DFT results

hybrid DFT (HSE06) run on zinc-blende GaP, Pt substituting for Ga, total spin moment of 1 μB in the -2 charge state and 0 μB in the -3 charge state finished: generalized coordinate change ΔQ, charge states -2/-3 = 2.47 amu^½ Å, maximum atomic displacement between charge states -2 and -3 = 0.11 angstrom